Computed values

With r2SCAN, we obtain for RbSCN (Cm, monoclinic) a calculated minimum direct energy gap of 5.06 eV. Calculations on Li2CaGe (Fm-3m, cubic) with r2SCAN yield a net magnetic moment μ of 0.00 Bohr magnetons per atom.